DFT results

Formula  Space group  Method  Calculated minimum direct band gap [eV]  lab value
InGaZnO4  R3m  PBE+D3(BJ)  1.212  InGaZnO4 (R-3m): band gap 3.5 eV (single crystal)
In6PN5  P31m  DFT-HSE06  0.624  -